DFT results

| Crystal | System | Method | Remark | Result |
|---|---|---|---|---|
| amorphous HfO2 with 6.7 OH/nm² | reaction O-H* + Hf(NMe2)4 → O-Hf(NMe2)3* + HNMe2 (Hf(NMe2)4 = tetrakis(dimethylamido)hafnium) at a full inhibitor layer of (3-aminopropyl)triethoxysilane (bound by APTES + H* → SiC7H18NO2* + C2H6O; 1.7 per nm²), less one molecule per cell,, surface cell area 1.19 nm², p = 10 Pa | transition-state theory on rev-vdW-DF2//r2SCAN+rVV10 | not checked against measurements; one patch of a glass that a learned potential made; the reference layer relaxed to a lower form; with estimated vibrations | log10 of the net rate per site in s⁻¹, ignoring competing reactions (150 °C) 4.1; log10 of the net rate per site in s⁻¹, ignoring competing reactions (250 °C) 2.9; log10 of the net rate per site in s⁻¹, ignoring competing reactions (350 °C) 1.6 |
| amorphous SiO2 with 4.1 OH per nm² | reaction Ru(tmm)(CO)3 → Ru(tmm)(CO)2* + CO (Ru(tmm)(CO)3 = tricarbonyl(trimethylenemethane)ruthenium) at a full inhibitor layer of (dimethylamino)dimethyl(octyl)silane (bound by SiMe2(nOct)(NMe2) + H* → SiC10H23* + C2H7N; 2.8 per nm²), less one molecule per cell,, 1.45 nm² cell | optB88-vdW//r2SCAN+rVV10 | not checked against measurements; one patch of a glass that a learned potential made; the reference layer relaxed to a lower form; the slab has a lower form | reaction energy (from the separated reactants to the adsorbed products) 0.60 eV |